Simulation summary

| formula | space group | system | functional | cell volume per atom [Å³ per atom] |
|---|---|---|---|---|
| ZrCo₂Si₂ | I4/mmm, tetragonal | (001) in-plane biaxial strain of +1.5% | PET-OMAD-S (machine-learned potential) | 13 |